Simulation summary

Within r2SCAN meta-GGA, La4PdZn3 [P4/mmm] is found to have a B_0 of 54 GPa.

Within r2SCAN meta-GGA, Ni2NbIn [Fm-3m] is found to have a B_0 of 183 GPa.

hexagonal GeSb4Te7 [P-3m1] was studied in r2SCAN+rVV10, where its B_0 equals 34 GPa.

FeNi4Ga [C2/m] was studied in r2SCAN meta-GGA, where its B_0 equals 194 GPa.

Within r2SCAN meta-GGA, YMg2Pt9 [P4/mmm] is found to have a B_0 of 197 GPa.

Within r2SCAN meta-GGA, Nb2MnFe [Fm-3m] is found to have a B_0 of 209 GPa.

Within r2SCAN meta-GGA, Y2RuIrGa [Imm2] is found to have a B_0 of 126 GPa.

Within r2SCAN+rVV10, BiS [Pnma] is found to have a B_0 of 29 GPa.